Calculated properties

Ta2La3N5Se2 (I4/mmm) by DFT (r2SCAN) -> La 5d electron count per atom (filled states) 1.4, occupied La 5d band center relative to the valence band maximum -2.93 eV, La 4f electron count per atom (filled states) 0.2, occupied La 4f band center relative to the valence band maximum -1.75 eV, Ta 5d electron count per atom (filled states) 2.6, occupied Ta 5d band center relative to the valence band maximum -4.11 eV
Nb-V-Rh compound NbV2Rh3 (P4/mmm) by DFT (r2SCAN) -> Nb 4d electron count per atom (filled states) 4.1, mean energy of the filled niobium 4d states measured from the Fermi level -2.42 eV, V 3d electron count per atom (filled states) 3.8, mean energy of the filled vanadium 3d states measured from the Fermi level -2.30 eV, Rh 4d electron count per atom (filled states) 8.2, mean energy of the filled rhodium 4d states measured from the Fermi level -3.28 eV
Ca-Fe-Al compound CaFeAl11 (C2/m) by DFT (r2SCAN) -> Fe 3d electron count per atom (filled states) 7.0, mean energy of the filled iron 3d states measured from the Fermi level -2.24 eV, Al 3p electron count per atom (filled states) 2.2, mean energy of the filled aluminum 3p states measured from the Fermi level -4.22 eV
La-Mg-Sn compound LaMgSn2 (I-42m) by DFT (r2SCAN) -> Sn 5p electron count per atom (filled states) 3.0, mean energy of the filled tin 5p states measured from the Fermi level -2.18 eV
BiRaAtO6 (P312) by DFT (r2SCAN) -> Bi 6s electron count per atom (filled states) 1.0, occupied Bi 6s band center relative to the valence band maximum -8.99 eV, Bi 6p electron count per atom (filled states) 1.1, occupied Bi 6p band center relative to the valence band maximum -4.29 eV, At 6p electron count per atom (filled states) 2.0, occupied At 6p band center relative to the valence band maximum -5.44 eV
Rb2Ag2BaI6 (C2/m) by r2SCAN+rVV10 -> I 5p electron count per atom (filled states) 5.7, occupied I 5p band center relative to the valence band maximum -1.47 eV
C26H22N2O10S2 (P-1) by r2SCAN+rVV10 -> N 2p electron count per atom (filled states) 3.4, occupied N 2p band center relative to the valence band maximum -6.41 eV, S 3p electron count per atom (filled states) 1.5, occupied S 3p band center relative to the valence band maximum -6.39 eV
C14H11ClN2O4S (P2_1) by r2SCAN+rVV10 -> C 2p electron count per atom (filled states) 2.7, occupied C 2p band center relative to the valence band maximum -4.55 eV, H 1s electron count per atom (filled states) 0.6, occupied H 1s band center relative to the valence band maximum -5.99 eV, O 2p electron count per atom (filled states) 4.8, occupied O 2p band center relative to the valence band maximum -3.46 eV